Q: What does DFT-HSE06 give for monoclinic NaTl2SbCl6 (space group P2_1/c)?
A: The calculated band-gap energy is 3.94 eV.

Task: estimate the DFT-r2SCAN result for orthorhombic V5Mo5Si6 (space group Amm2).
Answer: calculated band-gap energy 0.00 eV

Q: What does DFT-HSE06 give for tetragonal Rb3Re2NCl10 (space group I4/mmm)?
A: The calculated band-gap energy is 2.10 eV.

Task: estimate the DFT-HSE06 result for rhombohedral Rb2KAmCl6 (space group R-3m).
Answer: calculated band-gap energy 3.07 eV

Task: estimate the DFT-HSE06 result for orthorhombic CdCr2SeS3 (space group Imm2).
Answer: calculated band-gap energy 1.73 eV

Task: estimate the DFT-HSE06 result for triclinic C14H20BClFeOSn (space group P-1).
Answer: calculated band-gap energy 4.50 eV

Task: estimate the DFT-HSE06 result for triclinic lithium tetramolybdate (Li2Mo4O13) (space group P-1).
Answer: calculated band-gap energy 3.62 eV

Q: What does DFT-HSE06 give for C14H24Si2 (space group C2/m)?
A: The calculated band-gap energy is 5.63 eV.

Q: What does DFT-HSE06 give for LiAu(IO3)4 (space group P-1)?
A: The calculated band-gap energy is 3.10 eV.

Task: estimate the DFT-HSE06 result for rhombohedral TlBiCo2Cl8 (space group R-3).
Answer: calculated band-gap energy 3.96 eV

Q: What does DFT-HSE06 give for cubic MnCoRuGe (space group F-43m)?
A: The calculated band-gap energy is 0.00 eV.

Q: What does DFT-HSE06 give for tetragonal FeNi2Pt (space group P4/mmm)?
A: The calculated band-gap energy is 0.00 eV.